First-principles data

Nb<sub>2</sub>PdTe<sub>6</sub> in C2/m by r2SCAN+rVV10 => reflectance trough wavelength 500 nm, reflectance at the dip 40 %
SnAs2O7 in P21/c by r2SCAN shifted to the HSE06 gap => refractive index at 589 nm for light polarized along b 1.75, n(589 nm) nearly ⊥ ab 1.76, refractive index at 589 nm in a direction 4° from the a axis 1.77
MnFe<sub>2</sub>Cl<sub>8</sub> in C2/m by r2SCAN+U+rVV10 => shortest Fe–Cl distance 2.15 Å, shortest Mn–Cl distance 2.53 Å
Gd<sub>4</sub>FeO<sub>4</sub>Se<sub>4</sub> in C2/m by hybrid DFT (HSE06) => calculated band gap 0.18 eV
cesium hexabromouranate(V) (CsUBr<sub>6</sub>) in R-3m by r2SCAN+U => m<sub>e</sub>* in the ab plane 6.8 m_0, m<sub>e</sub>* along c 3.4 m_0
Mn<sub>3</sub>Ti<sub>3</sub>Te<sub>2</sub>O<sub>16</sub> in Cm by hybrid DFT (HSE06) => calculated minimum direct band gap 1.78 eV, calculated band-gap energy (incl. SOC) 1.71 eV
TlMnFe2Br8 in Cm by r2SCAN+U+rVV10 => m<sub>e</sub>* along b 3.0 m_0, electron m* (∥ a) 11 m_0
C<sub>4</sub>H<sub>8</sub>CuN<sub>2</sub>O<sub>6</sub> in P2<sub>1</sub>/c by r2SCAN+rVV10 => conduction-band effective mass 11.00 m_0
Ti<sub>8</sub>CuBi<sub>2</sub> in C2/m by DFT (r2SCAN) => occupation n_6p per Bi atom 3.8, DOS-weighted average of E − E<sub>F</sub> over occupied Bi 6p states -4.00 eV
Ni<sub>2</sub>InSbO<sub>6</sub> in R3 by r2SCAN+U => conduction-band effective mass 0.31 m_0
Fe<sub>3</sub>N<sub>2</sub> in Pbcm by DFT (r2SCAN) => occupation n_3d per Fe atom 6.4, DOS-weighted average of E − E<sub>F</sub> over occupied Fe 3d states -3.50 eV, occupation n_2p per N atom 4.4, DOS-weighted average of E − E<sub>F</sub> over occupied N 2p states -5.60 eV
Ru<sub>3</sub>AlGe<sub>2</sub> in Cmmm by DFT (r2SCAN) => interband part of Im ε(ω) at a photon energy of 3 eV 16, interband part of Im ε(ω) at a photon energy of 5 eV 6.9
NiIrGa in Cm by DFT (r2SCAN) => mean Ni Bader volume 10.7 Å³, mean Ir Bader volume 17.6 Å³, mean Ga Bader volume 10.3 Å³
Cu<sub>2</sub>SiP<sub>2</sub> in I-42d by DFT (r2SCAN) => K/G 2.22, v<sub>l</sub> 6.23 km/s, transverse sound velocity 3.31 km/s, Debye-averaged speed of sound 3.69 km/s, Θ<sub>D</sub> 440 K, minimum lattice thermal conductivity 1.1 W/m·K
Mn7W(PO4)12 in P1 by r2SCAN+U => Mn 3d contribution to N(E<sub>F</sub>) in states per eV per Mn atom 0.059, W 5d contribution to N(E<sub>F</sub>) in states per eV per W atom 0.005, P 3p contribution to N(E<sub>F</sub>) in states per eV per P atom 0.003, O 2p contribution to N(E<sub>F</sub>) in states per eV per O atom 0.31
CaPt2Zn9 in I41/amd by DFT (r2SCAN) => spectral reflectance R(λ) at 450 nm 57 %, spectral reflectance R(λ) at 550 nm 65 %, spectral reflectance R(λ) at 633 nm 70 %, spectral reflectance R(λ) at 650 nm 71 %